Computed values

compound  space group  case  functional  remark  formation energy for EF in the middle of the band gap [eV]  most stable charge state with the Fermi level at midgap [e]  formation energy in the +3 charge state with the Fermi level at the valence band maximum [eV]  formation energy in the +2 charge state with the Fermi level at the valence band maximum [eV]  formation energy in the +1 charge state with the Fermi level at the valence band maximum [eV]  formation energy in the 0 charge state with the Fermi level at the valence band maximum [eV]
orthorhombic PbZrO3  Pbam  Ru at the Zr position, with the pure elements as reservoirs  HSE06 hybrid DFT  a hybrid suits this metal reservoir poorly; not checked against measurements  7.94  0.00  6.20  6.25  6.53  7.94